DFT results

Cu6MgSc5 (#71) | r2SCAN | energy of formation -0.24 eV per atom